Computed values

We ran DFT-PBEsol on F-doped Σ11 (332)[1-10] symmetric tilt grain boundary in bcc Mo (areal solute density 1/0.93 nm⁻²) (remark: the same calculation in r2SCAN missed its lab check) and found that its segregation energy at the most stable site, relative to a substitutional site in bulk Mo (negative = favorable segregation) is -2.29 eV.